First-principles data

Calculations on ordered Sc0.6Al0.4N in I4/mmm with DFT (PBEsol) yield an energy of formation of -1.73 eV per atom. With DFT (r2SCAN), we obtain for IrNiCu2 intermetallic in Pmm2 (remark: doubtful: it includes the strain energy of another functional's geometry) an energy of formation of 0.10 eV per atom. With MACE-MPA-0 (machine-learned potential), we obtain for PtCo2NiSi8 (platinum cobalt nickel silicide) in C2/m an energy of formation of -0.45 eV per atom. Calculations on BaHfO2F2 in R3m with DFT (r2SCAN) (remark: doubtful: it includes the strain energy of another functional's geometry) yield an energy of formation of -3.72 eV per atom. With PBE+D3(BJ), we obtain for NbFeAs2Cl2 in P-6m2 (moments aligned ferromagnetically) an energy of formation of -0.48 eV per atom. Calculations on Hg2CuSn intermetallic in Fm-3m with DFT (PBE) yield an energy of formation of 0.29 eV per atom. With PET-MAD-S 1.6 (machine-learned potential), we obtain for BaSrMg4As4 (barium strontium magnesium arsenide) in P-3m1 an energy of formation of -1.16 eV per atom. With DFT (PBE), we obtain for PdFe intermetallic in Pm-3m (remark: not the ground state) an energy of formation of 0.05 eV per atom. With LDA+SOC, we obtain for NaPbI3 (sodium lead iodide) in Pm-3m (remark: doubtful: it includes the strain energy of another functional's geometry) an energy of formation of -0.89 eV per atom. Calculations on Al3PAs2 in Cm with DFT (PBE) (remark: doubtful: it includes the strain energy of another functional's geometry) yield an energy of formation of -0.53 eV per atom. With DFT (PBE), we obtain for VRuP6 (vanadium ruthenium phosphide) in P-1 an energy of formation of -0.42 eV per atom. Calculations on Hf3Ti3PtAl2 intermetallic in Amm2 with DFT (PBE) yield an energy of formation of -0.42 eV per atom. With DFT (r2SCAN), we obtain for Mo3C2P in R32 (remark: doubtful: it includes the strain energy of another functional's geometry) an energy of formation of -0.17 eV per atom. With DFT (PBEsol), we obtain for TaMoCo3Ni3 intermetallic in Pm (remark: doubtful: it includes the strain energy of another functional's geometry) an energy of formation of -0.20 eV per atom. Calculations on SeS2 in C2 (ordered P1 structure with 33% unlike-atom pairs) with PET-OMAD-S+D3(BJ) (machine-learned potential) (remark: doubtful: it relaxed to a cell whose proportions differ from the given one's by over 8%) yield an energy of formation of -0.09 eV per atom. With DFT (PBE), we obtain for SbFeNi2O6 in R3 an energy of formation of -1.05 eV per atom. With r2SCAN+rVV10, we obtain for Mg4SSeTe2 in Amm2 (remark: doubtful: it includes the strain energy of another functional's geometry) an energy of formation of -1.26 eV per atom. With DFT (PBEsol), we obtain for ZrCs2PAs in Immm (remark: doubtful: it relaxed to a cell whose proportions differ from the given one's by over 8%) an energy of formation of -0.26 eV per atom. Calculations on MnRu4 in R-3m with MACE-MPA-0 (machine-learned potential) yield an energy of formation of 0.12 eV per atom. With PET-MAD-S 1.6 (machine-learned potential), we obtain for LiCaInF6 (lithium calcium indium fluoride) in P-31c an energy of formation of -3.38 eV per atom. Calculations on ZrHf2SSe5 in P3m1 with rev-vdW-DF2 (remark: doubtful: it includes the strain energy of another functional's geometry) yield an energy of formation of -1.45 eV per atom. Calculations on MgZrInC (magnesium zirconium indium carbide) in P-6m2 with LAK (remark: doubtful: it includes the strain energy of another functional's geometry) yield an energy of formation of -0.33 eV per atom. With SevenNet-0 (machine-learned potential), we obtain for Zr2V2WMo intermetallic in C2/m an energy of formation of -0.14 eV per atom. Calculations on Ba2TiPbO6 (barium titanium lead oxide) in Amm2 with MACE-MPA-0+D3(BJ) (machine-learned potential) yield an energy of formation of -2.60 eV per atom.